First-principles data

crystal	symmetry	functional	calculated smallest direct gap [eV]	experiment
Ba₂CaGeTe₄	P2/m	ωB97X	6.460	-
NaGaGeO₄	I4̄	DD-RSH-CAM	7.873	-
LiNbO3-type ZnSnO₃	-	TASK	2.848	band gap 3.4 eV
B4NPAs2	Pm	HSE12	1.252	-